First-principles data

BePtS2 in P4_2/mmc
functional: G0W0@r²SCAN (with r²SCAN's spin-orbit coupling added)
theoretical lowest direct G₀W₀ quasiparticle gap including SOC: 2.45 eV
theoretical energy of the minimum direct gap above E_g in G₀W₀ with SO coupling: 0.66 eV